Computed values

At the r2SCAN meta-GGA level, a neutral Vac_{In} center (site 1 of 5) in Al1 As1 In5 P5 [Pm] (24 atoms per supercell, pure elements as reference) shows an E_form of 3.8 eV.